Simulation summary

We ran r²SCAN on N on O's site next to interstitial H in monoclinic HfO2 [P21/c] (on the O site with 3 Hf neighbours at a mean 2.08 Å, net spin 1 μB at charge +3 and 0 μB at charge +2, in a metastable form at charge +2) (remark: one charge is never the lowest (negative U); it has rearranged away from the named sites; the pair isn't bound at some charges; from an extrapolated curve; such values missed their lab check) and found that its E(q = +3, Req of q = +2) − E(q = +3, Req of q = +3) is 1.56 eV and its mean number of phonons emitted (Huang–Rhys factor) on relaxing in charge state +3 from the charge +2 geometry is 61.